Calculated properties

DFT (PBEsol) run on MgV2P2O10 in C2/m, Al substituting for V, 1 in 6 (remark: doubtful) finished: theoretical widest band gap in the vicinity of the Fermi level = 1.150 eV